Computed values

bare molybdenum(110), reaction Mo(NtBu)2(NMe2)2 → Mo(NtBu)(NMe2)2* + NtBu* (Mo(NtBu)2(NMe2)2 = bis(tert-butylimido)bis(dimethylamido)molybdenum), 1.54 nm² supercell by r²SCAN+rVV10 (remark: this method missed its lab check on barriers) -> ΔE‡ (from the adsorbed state) 0.47 eV, ΔE‡ relative to the separated reactants -4.83 eV
Nb-doped SnO2 (P42/mnm, 6.25% of Sn sites substituted, 1.7×10²¹ cm⁻³), periodic neutral impurities, r2SCAN lattice of the undoped host, spin-orbit coupling neglected by r²SCAN (remark: not checked against measurements; dopant states pin the Fermi level, so the carrier count is an estimate) -> mean energy of the second-lowest majority-spin Nb d level in the conduction band (above the valence band edge) 4.05 eV, bottom of the second-lowest majority-spin Nb d level in the conduction band (above the valence band edge) 3.77 eV, top of the second-lowest majority-spin Nb d level in the conduction band (above the valence band edge) 4.23 eV, filling of the second-lowest majority-spin Nb d level in the conduction band 0.0 %, share on Nb of the second-lowest majority-spin Nb d level in the conduction band 70 %
Y-doped wurtzite GaN with Y on 8.33% of cation sites, single-domain (0001) epitaxial film, -3% biaxial strain, alloy modeled by one Ga44Y4N48 SQS by r²SCAN (remark: the same calculation in r2SCAN+rVV10 missed its lab check) -> effective piezoelectric coefficient d33,f of a clamped film along the film normal 1.38 pm/V
Si(100)-(2×1):Cl with Cl–Si–Si–Cl dimers, C atom (in C3H6O; bonded to 3 H and C; one of 2 alike) of reacted acetone (inserted into a surface Si-Si bond), adsorbed at a surface density of 0.85 × 10¹⁴ per cm² by r²SCAN+rVV10 (remark: other products may be lower) -> interatomic distance between bonded C and H atoms 1.09 Å, C-C bond distance 1.52 Å, vertical distance above the highest heavy atom of the adsorbate-free surface 0.7 Å
bare Ru(0001), C atom (in C5O5W; bonded to O and W; one of 3 alike) of reacted W(CO)6 (split into C5O5W (on Ru) and CO (on Ru)), coverage 0.99 per nm² by RPBE ΔSCF on r²SCAN+rVV10 geometries (remark: its lab check passed, but had no case like this; other products may be lower) -> binding energy of the C 1s photoemission line (zero at the Fermi level, calibrated using one measured line) 285.52 eV
gas-phase reaction WCl5(NH2) → WCl4(NH2) + Cl by ωB97M-V//PBE0-D3(BJ) -> enthalpy of bond dissociation at 298 K 166.7 kJ mol⁻¹, reaction free energy at 298 K and 1 bar 125 kJ mol⁻¹, reaction free energy at 500 K and 1 bar 96 kJ mol⁻¹, reaction free energy at 700 K and 1 bar 67 kJ mol⁻¹
non-crystalline Ga-Zn oxide of metal composition Ga:Zn = 2:1, O vacancy (charge +1; the missing O was bonded to 3 Ga; nearest metals Ga at 1.6 Å, Ga at 1.9 Å, Ga at 2.1 Å, Zn at 3.2 Å and Ga at 3.2 Å) by HSE06 (remark: not checked against measurements; a learned potential made the glass) -> energy above the average of the two neighbouring charge states (positive values indicate a form that is never stable) 0.97 eV
reaction of the HF2⁻ ion with Si(GeH3)3-H (a cluster model of SiGe) in water that breaks the Si-H bond, 3 additional explicit water molecules, 1 M etchant, associative mechanism by LC-ωPBE-D3(BJ)/SMD//B3LYP-D4 (remark: this method missed its lab check) -> G_rel of the reactant complex (RC) at 25 °C, with the infinitely separated reactants set to zero 28.1 kJ mol⁻¹, free energy of TS1 with respect to the isolated reactants at 25 °C (Si–F formation with 2 H transfers) 77.4 kJ mol⁻¹, ΔG(INT) vs. separated reactants (adduct, 25 °C) 72.7 kJ mol⁻¹, Gibbs free energy ΔG at 25 °C of the second transition state, in which the Si–H bond breaks and hydrogen is transferred, referenced to infinitely separated reactants 97.1 kJ mol⁻¹, free energy of the product complex with respect to the isolated reactants at 25 °C -21.8 kJ mol⁻¹
Mn substituting for Cu at the (211) twin boundary in θ-CuAl2, solute concentration per unit boundary area: 2.71 nm⁻² by LDA + Landauer transport (remark: the same calculation in r2SCAN missed its lab check on pure metals' clean boundaries; may include another fault beside the boundary; what a magnetic solute adds depends strongly on the functional; the functionals differ on the solute's moment; may not be converged) -> RA_↑ 2.10 fΩ m², AR_↓ 2.30 fΩ m²
tetragonal ScCu2Si2 [I4/mmm], single-crystalline, specularity parameter p = 0, average over crystal orientations by RPBE + a Boltzmann size-effect model (remark: not checked against measurements; its bulk resistivity comes from a calculation that missed its lab check) -> film resistivity ρ at t = 5 nm, T = 295 K 27.7 micro-ohm cm, film resistivity ρ at t = 10 nm, T = 295 K 19.7 micro-ohm cm, film resistivity ρ at t = 20 nm, T = 295 K 15.3 micro-ohm cm, film resistivity ρ at t = 50 nm, T = 295 K 12.6 micro-ohm cm
regular hafnium-oxygen bond near the interface of amorphous HfO2 on amorphous SiO2, 2.1 Å into the amorphous HfO2 from interface 1, total charge 0, reaction: among the atoms of Hf-O + NH3, a step that breaks Hf-O, Hf-O, Hf-O, Hf-O, Hf-O, Hf-O, Hf-O and N-H and forms Hf-O, Hf-N, Hf-O and O-H by HSE06 + transition-state theory with a kT/h prefactor (remark: one path at one site in one model; a more direct path may be much lower; an end point may not be fully relaxed; more than one step, with one saddle converged; not checked against measurements) -> log10 of the forward rate constant (s⁻¹) from the ZPE-corrected barrier at 125 °C -18.8, log10 of the forward rate constant (s⁻¹) from the ZPE-corrected barrier at 400 °C -5.6
monoclinic HfO2 [P2_1/c], interstitial O, net spin moment: 1 μB for charge -1, 0 μB for charge -2 by DD-r²SCAN (remark: one charge is never the lowest (negative U); such values missed their lab check) -> classical (Franck-Condon) emission energy for radiative electron capture at charge -1 2.03 eV, vertical excitation energy from the defect level to the CBM, initial charge state -2 5.63 eV
α-quartz SiO2, complex of a P-for-Si substitution and a N-for-O substitution, lowest-energy structure taken separately for each charge by HSE06 (remark: not checked against measurements) -> lowest principal elastic dipole moment at charge 0 (positive sign: defect expands the lattice) -2.8 eV, intermediate eigenvalue of the elastic dipole tensor in charge state 0 (positive for lattice expansion) -1.0 eV, P1 in the 0 charge state (elastic dipole principal values ordered P1 ≥ P2 ≥ P3, positive for dilatation of the crystal) 0.4 eV
the gas-phase dissociative ionization e⁻ + RhClBr2 → RhBr2 + Cl⁺ + 2 e⁻ by ωB97M-V//ωB97X-D3(BJ) (remark: not checked against measurements; a ground state's spin is unsure) -> 0 K thermochemical limit for the reaction 15.08 eV
amorphous MoO3 with 4.1 OH per nm² (a model of molybdenum's native oxide), HfCl4 adsorbed, 1.46 nm² cell, gas at 10 Pa by transition-state theory on HSE06-D3(BJ)//r²SCAN+rVV10 (remark: not checked against measurements; one patch of a glass that a learned potential made) -> log10 of the equilibrium fractional coverage by the intact molecule at 250 °C, ignoring reactions -3.8
gas-phase dissociative electron attachment e⁻ + HfEt(NMe2)3 → HfEt(NMe2)2 + NMe2⁻ by B2GP-PLYP-D3(BJ)//ωB97X-D3(BJ) (remark: not checked against measurements) -> 0 K thermochemical limit for the reaction 3.87 eV
interstitial N in the subsurface of Al-terminated Al3Ta(110), N areal density 1.4 nm⁻², energetically preferred site between 2.15 and 4.3 Å deep by RPBE on rescaled rev-vdW-DF2 geometries (remark: the same calculation in rev-vdW-DF2 missed its lab check on pure metals) -> N absorption energy E_abs referenced to gas-phase NH3 − 3/2 H2 (negative values are exothermic) 1.72 eV, energy with respect to surface-adsorbed N 1.36 eV
a free-standing (011) film of 8 cation layers cut from polar orthorhombic (Pca21) ZrO2, polar axis c, with 3 H2O taken up on each face and 1 × (H⁺ taken off on the positive face and H⁺ added on the negative face) per 38 Å² cell by r²SCAN+rVV10 (remark: not checked against measurements) -> interlayer relaxation between cation layers 1 and 2 relative to the bulk (numbered from the positive polar surface) -6.7 %, interlayer relaxation between cation layers 2 and 3 relative to the bulk (numbered from the positive polar surface) 3.1 %, interlayer relaxation between cation layers 3 and 4 relative to the bulk (numbered from the positive polar surface) -1.2 %, interlayer relaxation between cation layers 4 and 5 relative to the bulk (numbered from the positive polar surface) 0.5 %, interlayer relaxation between cation layers 5 and 6 relative to the bulk (numbered from the positive polar surface) -0.5 %, interlayer relaxation between cation layers 6 and 7 relative to the bulk (numbered from the positive polar surface) 1.4 %
CCHCO adsorbed on Ni(111) by optB88-vdW//rev-vdW-DF2 (remark: the same calculation in rev-vdW-DF2 missed its lab check) -> formation energy (gas-phase references: CH4, H2O, H2) 4.24 eV
alpha-Al2O3 [R-3c], interstitial Pt, in its lowest form at each charge by HSE06 (remark: the supercell may bias an open shell's anisotropy; not checked against measurements) -> ε(+1/0) − E_VBM at ΔV/V = -1.5% (hydrostatic) 4.074 eV, ε(+1/0) − E_VBM at ΔV/V = +1.5% (hydrostatic) 3.912 eV, defect level E(+1/0) − Ev, (001) biaxial strain of -2% 3.970 eV, defect level E(+1/0) − Ev, (001) biaxial strain of +2% 3.734 eV, thermodynamic transition level (+1/0) relative to the valence band maximum, uniaxial stress along [100] giving -1% strain, energetically preferred orientation 4.005 eV, thermodynamic transition level (+1/0) relative to the valence band maximum, uniaxial stress along [100] giving +1% strain, energetically preferred orientation 3.964 eV
amorphous oxide with a metal composition of In:Ga:Zn = 4:2:3, O atom (of a hydroxyl; neighbours Ga at 1.84 Å (which has 4 O), Zn at 1.93 Å (4 O); H at 1.039 Å; 1.04 Å from the defect) at interstitial H (charge -1; as a hydroxyl; nearest metals Ga at 2.2 Å, Zn at 2.2 Å, Ga at 2.5 Å, Zn at 2.6 Å and In at 3.1 Å) by r²SCAN (remark: such values missed their lab check; a learned potential made the glass; metals trap two of the electrons, and in HSE06 such forms are almost never as stable as charge +1; includes a lasting rearrangement of the glass) -> C_Q(¹⁷O) 4.89 MHz, asymmetry parameter η of the electric field gradient tensor 0.51
Si–N bond-breaking reaction between OH⁻ and a cluster mimicking silicon nitride (Si(NH2)(OH)2-NHSiH3) under aqueous conditions, 3 additional explicit water molecules, 1 M etchant, associative mechanism by ωB97M-V/SMD//B3LYP-D4 (remark: this method missed its lab check; probably overstates the barrier, as another protonated group would leave first; ωB97M-V's Si-N barriers are far below those from measured etch rates) -> effective activation Gibbs energy at 25 °C (maximum rise above the lowest preceding minimum, reactants included) 46.5 kJ mol⁻¹, lg(k/s⁻¹) per bond from Eyring theory at 25 °C and c(etchant) = 1 mol/L 4.6
clean (100)-oriented TiC surface, reaction HfCl4 → HfCl3* + Cl*, 1.21 nm² supercell by RPBE//r²SCAN+rVV10 (remark: r2SCAN+rVV10 missed its lab check on barriers) -> ΔE‡ (from the adsorbed state) 1.40 eV, ΔE‡ relative to the separated reactants 0.64 eV
GaN(10-10) (clean surface), surface Ga atom (bonded to 3 N, and to O of the adsorbate; level with the adsorbate-free surface's top heavy atom) beside reacted acetic acid (split into C2H3O2 (on Ga) and H (on N)), adsorbed at a surface density of 1.01 × 10¹⁴ per cm² by HSE06 ΔSCF on r²SCAN+rVV10 geometries (remark: its lab check passed, but had no case like this; other products may be lower) -> Ga 2p3/2 chemical shift referenced to the substrate's own Ga 2p3/2 line 0.33 eV